{"compound": "PbGe7", "space_group": "P3m1", "method": "MS-B86bl", "density of states within about 0.2 eV of the Fermi energy [states/eV per atom]": 0.136}
{"compound": "Sc2Se3 (scandium(III) selenide)", "space_group": "Fddd", "method": "GGA-PBEsol", "mean atomic volume [Å3/atom]": 23.2}
{"compound": "B19 TiPt", "system": "+3% uniaxial strain along [001]", "method": "LAK", "computed electronic band gap [eV]": 0.00}
{"compound": "GeBiTe2Se", "space_group": "C2", "system": "-1% biaxial strain in the (001) plane", "method": "DFT-LDA", "E(ε) − E(0) [meV atom⁻¹]": 1.366, "mean in-plane stress σ_∥ (positive = tensile) [GPa]": -0.717}
{"compound": "Ba2Cd2Au4ZnCu", "space_group": "C222", "method": "r2SCAN+SOC", "remark": "doubtful", "density of states within about 0.2 eV of the Fermi energy [states/eV per atom]": 0.387}
{"compound": "LaRuAsO", "space_group": "P4/nmm", "method": "r²SCAN", "ρ_ab (phonon-limited, 300 K) [μΩ-cm]": 19.32, "phonon-limited resistivity along the c axis at 300 K [μΩ-cm]": 3284, "electron-phonon mass enhancement parameter λ": 0.179, "electronic mean free path at T = 300 K [nm]": 13.99}
{"compound": "SiSO", "space_group": "I212121", "method": "BLYP", "remark": "doubtful: it includes the strain energy of another functional's geometry", "mixing energy relative to SiS2 and SiO2 in the I-42d structure [meV atom⁻¹]": 97.86}
{"compound": "SnPt2S4Se2", "space_group": "P3m1", "system": "+3% uniaxial strain along [1-100]", "method": "r2SCAN+D3(BJ)", "lowest zone-centre optic mode frequency (negative when imaginary) [cm^-1]": 24.24}
{"compound": "InSn", "space_group": "P4/mmm", "system": "-1% uniaxial strain along [100]", "method": "r²SCAN", "remark": "doubtful: the k-mesh, or the interpolation on it, may be too coarse; without LO-TO splitting", "maximum zone-center phonon frequency (no LO-TO splitting) [cm^-1]": 82}
{"compound": "Ti2PdPtZn2In2", "space_group": "P-4m2", "method": "r²SCAN", "remark": "without LO-TO splitting", "maximum zone-center phonon frequency (no LO-TO splitting) [cm^-1]": 236}
{"compound": "Mg3CdO4", "space_group": "P3m1", "method": "GGA-PBEsol", "remark": "doubtful", "static relative permittivity": 7.1}
{"compound": "Pb3Bi2Te6", "space_group": "R-3m", "method": "rVV10", "computed lowest direct bandgap [eV]": 0.518}
{"compound": "In2GaBAs4", "space_group": "Pmm2", "method": "r²SCAN", "mean atomic volume [Å3/atom]": 22.9}
{"compound": "HgBe3STe3", "space_group": "Amm2", "method": "GGA-PBEsol", "hole effective mass (harmonic mean over directions) [m_e]": 0.218}
{"compound": "BaMgO2", "space_group": "P3121", "method": "PBEsol+D3", "formation energy from the elements [eV per atom]": -2.85}
{"compound": "TaNb3AsBi3", "space_group": "Pmm2", "system": "+1.2% uniaxial strain along [010]", "method": "optPBE-vdW", "density of states within about 0.2 eV of the Fermi energy [states/eV per atom]": 0.315, "E(ε) − E(0) [meV atom⁻¹]": 0.869, "uniaxial stress (+ tensile, − compressive) [GPa]": 1.004}
{"compound": "Li4CaBi2", "space_group": "R-3m", "method": "GGA-PBEsol", "electron band mass [m_e]": 0.32}
{"compound": "YbWO4", "space_group": "Cmmm", "method": "r²SCAN", "density of states within about 0.2 eV of the Fermi energy [states/eV per atom]": 1.807, "modulus of rigidity (Hill average) [GPa]": 70.07, "polycrystalline Young's modulus (Hill) [GPa]": 185.2, "Poisson's ratio ν_H in the Hill approximation": 0.321, "polycrystalline P-wave velocity [km/s]": 5.407, "speed of sound (shear waves, polycrystal) [km/s]": 2.774}
{"compound": "RbAgAlF6", "space_group": "C2", "method": "r²SCAN", "mean atomic volume [Å3/atom]": 17.0}
{"compound": "wurtzite aluminium phosphide", "space_group": "P63mc", "system": "at 3 GPa", "method": "r²SCAN", "computed lowest direct bandgap [eV]": 3.041, "expt.": "AlP (zincblende, F-43m) at ambient pressure: smallest direct gap 3.62 eV (300 K, excitonic gap, photoluminescence)"}
{"compound": "Al2NP", "space_group": "P3m1", "method": "r²SCAN", "lowest zone-centre optic mode frequency (negative when imaginary) [cm^-1]": 88.50}
{"compound": "cubic perovskite KTO", "system": "started as Pm-3m", "method": "HSE", "computed electronic band gap [eV]": 3.52, "expt.": "band gap 3.5 eV (perovskite)"}
{"compound": "CdZnS2", "space_group": "I-42d", "system": "on the lattice of MgZnS2", "method": "GGA-PBEsol", "computed electronic band gap [eV]": 1.57}
{"compound": "InLa2Zn3Al4", "space_group": "P-4m2", "method": "HSE", "formation energy from the elements [eV per atom]": -0.48}
{"compound": "In5AlAs3P3", "space_group": "P3m1", "method": "GGA-PBEsol", "lowest zone-centre optic mode frequency (negative when imaginary) [cm^-1]": 30.53}
{"compound": "ZnIn2Se4", "space_group": "P-42m", "system": "+1% biaxial strain in the (001) plane", "method": "HSE", "lattice constant a [Å]": 5.866, "lattice constant c [Å]": 5.671, "ρ_calc [g/cm3]": 5.199, "⟨d_NN⟩ [Å]": 2.525, "min. In–1NN distance [Å]": 2.609, "longest In–neighbour distance in the first coordination sphere [Å]": 2.609, "expt.": "unstrained ZnIn2Se4 (I-4): density 5.36 g/cm³ (direct experimental density, not x-ray)"}
{"compound": "Ba2BeN2", "space_group": "I4/mmm", "system": "+1.5% uniaxial strain along [100]", "method": "PBEsol+D3(BJ)", "computed electronic band gap [eV]": 0.61}
{"compound": "Zr4InN2S", "space_group": "P-6m2", "method": "GGA-PBEsol", "density of states within about 0.2 eV of the Fermi energy [states/eV per atom]": 0.384, "modulus of rigidity (Hill average) [GPa]": 87.66, "polycrystalline Young's modulus (Hill) [GPa]": 222.7, "elastic stiffness coefficient c11 [GPa]": 258.8, "elastic stiffness coefficient c12 [GPa]": 112.0, "elastic stiffness coefficient c13 [GPa]": 109.8}
{"compound": "HfTiCN", "space_group": "R3m", "method": "r²SCAN", "ρ_calc [g/cm3]": 9.548, "⟨d_NN⟩ [Å]": 2.203, "lattice constant a [Å]": 3.146, "lattice constant c [Å]": 15.36, "average of the 6 shortest interatomic distances from the Hf site [Å]": 2.253}
{"compound": "Ir2CuMg", "space_group": "Cmm2", "method": "HSE", "computed electronic band gap [eV]": 0.00}
{"compound": "PdPt2Cu", "space_group": "P4/mmm", "method": "vdW-DF-cx", "remark": "doubtful", "density of states within about 0.4 eV of the Fermi energy [states/eV per atom]": 0.954}
{"compound": "Ba2Ag", "space_group": "I4/mmm", "method": "WC", "density of states within about 0.2 eV of the Fermi energy [states/eV per atom]": 1.057, "mean magnitude of the group velocity on the Fermi surface [10⁵ m/s]": 3.620}